Simulation summary

CsLiMn2As2 (space group P4/nmm) was studied in r²SCAN+rVV10, where its mass per unit volume equals 4.81 g cm⁻³, its energy relative to competing phases equals -16 meV per atom and its cohesive energy per atom equals 3.25 eV atom⁻¹.
Within r²SCAN, TaNb2Os4Ir (space group Cmmm) is found to have a mass per unit volume of 17.63 g cm⁻³, a cohesive energy per atom of 7.82 eV atom⁻¹ and a DOS at E_F of 0.39 per eV per atom.
HgAl2Te4 (space group I-42m) was studied in rev-vdW-DF2, where its mass per unit volume equals 5.63 g cm⁻³ and its energy relative to competing phases equals 9 meV per atom. In the lab, HgAl2Te4 (phase not stated) shows a density of 5.81 g/cm³ (structure assignment uncertain).
Within r²SCAN, LiYbSn (space group P63/mmc) is found to have a mass per unit volume of 6.97 g cm⁻³, an energy relative to competing phases of 42 meV per atom, a cohesive energy per atom of 2.91 eV atom⁻¹ and a DOS at E_F of 1.14 per eV per atom.
Li6NIBr2 (space group C2/m) was studied in r²SCAN, where its mass per unit volume equals 2.85 g cm⁻³, its energy relative to competing phases equals 18 meV per atom and its cohesive energy per atom equals 2.97 eV atom⁻¹.
CrWMo2O6 (space group R3) was studied in r²SCAN+U, where its mass per unit volume equals 7.62 g cm⁻³ and its energy relative to competing phases equals 89 meV per atom.
I2O5 (space group Pc) was studied in r²SCAN+D4, where its mass per unit volume equals 5.04 g cm⁻³. As measured, I2O5 (P21/c) has a density of 4.98 g/cm³ (298 K).
NbMnRu2 (space group Fm-3m) was studied in GGA-PBE, where its mass per unit volume equals 9.78 g cm⁻³, its energy relative to competing phases equals -30 meV per atom, its cohesive energy per atom equals 6.25 eV atom⁻¹ and its DOS at E_F equals 0.76 per eV per atom.
MgNiP (space group F-43m) was studied in r²SCAN, where its mass per unit volume equals 4.40 g cm⁻³, its energy relative to competing phases equals 189 meV per atom, its cohesive energy per atom equals 3.73 eV atom⁻¹ and its DOS at E_F equals 0.52 per eV per atom.
UFeSi2 (space group Immm) was studied in r²SCAN, where its mass per unit volume equals 8.89 g cm⁻³, its cohesive energy per atom equals 5.23 eV atom⁻¹ and its DOS at E_F equals 0.57 per eV per atom.
orthorhombic LaMnO3 was studied in r²SCAN+rVV10, where its mass per unit volume equals 6.75 g cm⁻³, its cohesive energy per atom equals 6.33 eV atom⁻¹ and its DOS at E_F equals 0.10 per eV per atom. In the lab, it shows a density of 6.84 g/cm³ and a cohesive energy of 6.084 eV per atom (perovskite).
K3WN3 (space group Cmcm) was studied in r²SCAN, where its mass per unit volume equals 4.10 g cm⁻³ and its cohesive energy per atom equals 4.14 eV atom⁻¹.
Within r²SCAN+U, KBaCoF6 (space group R-3m) is found to have a mass per unit volume of 4.64 g cm⁻³ and an energy relative to competing phases of -2 meV per atom.
Within r²SCAN+D4, telluronevskite (Bi3TeSe2) (space group P-3m1) is found to have a mass per unit volume of 7.90 g cm⁻³, an energy relative to competing phases of 2 meV per atom and a DOS at E_F of 0.05 per eV per atom.
Within r²SCAN, Zr2Cu5 (space group R-3m) is found to have a mass per unit volume of 7.90 g cm⁻³, a cohesive energy per atom of 4.50 eV atom⁻¹ and a DOS at E_F of 1.063 per eV per atom.
LiVB4 (space group P6/mmm) was studied in r²SCAN, where its mass per unit volume equals 3.32 g cm⁻³, its cohesive energy per atom equals 5.61 eV atom⁻¹ and its DOS at E_F equals 0.30 per eV per atom.
CeB3C3 (space group Pm-3n) was studied in GGA-PBE, where its mass per unit volume equals 6.00 g cm⁻³, its energy relative to competing phases equals 317 meV per atom, its cohesive energy per atom equals 6.73 eV atom⁻¹ and its DOS at E_F equals 0.86 per eV per atom.
Within r²SCAN, Sc2CoSi2 (space group C2/m) is found to have a mass per unit volume of 4.24 g cm⁻³, an energy relative to competing phases of 2 meV per atom, a cohesive energy per atom of 5.24 eV atom⁻¹ and a DOS at E_F of 0.55 per eV per atom.
Fe3Sb (space group P6_3/mmc) was studied in r²SCAN, where its mass per unit volume equals 8.36 g cm⁻³, its cohesive energy per atom equals 4.06 eV atom⁻¹ and its DOS at E_F equals 0.462 per eV per atom.
Within GGA-PBE, NiP (space group P2_1/c) is found to have a mass per unit volume of 5.61 g cm⁻³, an energy relative to competing phases of 44 meV per atom, a cohesive energy per atom of 4.55 eV atom⁻¹ and a DOS at E_F of 0.40 per eV per atom.
LaAuSb (space group P6_3mc) was studied in r²SCAN, where its mass per unit volume equals 9.26 g cm⁻³, its energy relative to competing phases equals 81 meV per atom, its cohesive energy per atom equals 4.34 eV atom⁻¹ and its DOS at E_F equals 0.43 per eV per atom.
Within LAK, CsBaMg3P3 (space group P4/nmm) is found to have a mass per unit volume of 3.45 g cm⁻³ and an energy relative to competing phases of 35 meV per atom.
SrNi3O6 (space group C2/m) was studied in r²SCAN+rVV10, where its mass per unit volume equals 4.96 g cm⁻³, its energy relative to competing phases equals 18 meV per atom and its cohesive energy per atom equals 4.93 eV atom⁻¹.
RbLiSb2O6 (space group R-3) was studied in r²SCAN+rVV10, where its mass per unit volume equals 5.22 g cm⁻³, its energy relative to competing phases equals 29 meV per atom and its cohesive energy per atom equals 4.34 eV atom⁻¹.
Nd4N2S3 (space group C2/m) was studied in GGA-PBE, where its mass per unit volume equals 5.37 g cm⁻³ and its energy relative to competing phases equals -35 meV per atom.
ZrOTe (space group Cmcm) was studied in r²SCAN+rVV10, where its mass per unit volume equals 6.21 g cm⁻³, its energy relative to competing phases equals 35 meV per atom and its cohesive energy per atom equals 6.17 eV atom⁻¹.
Within GGA-PBEsol, LaAcF6 (space group P21/m) is found to have a mass per unit volume of 6.78 g cm⁻³.
Within r²SCAN+rVV10, CsHgCl3 (space group I4/mcm) is found to have a mass per unit volume of 4.85 g cm⁻³, an energy relative to competing phases of -8 meV per atom and a cohesive energy per atom of 2.59 eV atom⁻¹.
ZrRuSi (space group P-62m) was studied in GGA-PBE, where its mass per unit volume equals 7.60 g cm⁻³, its energy relative to competing phases equals 8 meV per atom, its cohesive energy per atom equals 6.78 eV atom⁻¹ and its DOS at E_F equals 0.46 per eV per atom.
Within r²SCAN, CsCl-type BaS is found to have a mass per unit volume of 4.99 g cm⁻³ and a cohesive energy per atom of 4.73 eV atom⁻¹. When BaS (cubic, Fm-3m) is measured, the density is 4.25 g/cm³ (298 K). When BaS (rock salt, Fm-3m) is measured, the cohesive energy is 214.6 kcal/mol.
Mn2OsPt (space group I4/mmm) was studied in GGA-PBE, where its mass per unit volume equals 15.14 g cm⁻³, its energy relative to competing phases equals 69 meV per atom, its cohesive energy per atom equals 5.61 eV atom⁻¹ and its DOS at E_F equals 0.47 per eV per atom.
SrLuGaO4 (space group Pnma) was studied in r²SCAN, where its mass per unit volume equals 6.13 g cm⁻³, its energy relative to competing phases equals 19 meV per atom and its cohesive energy per atom equals 5.94 eV atom⁻¹.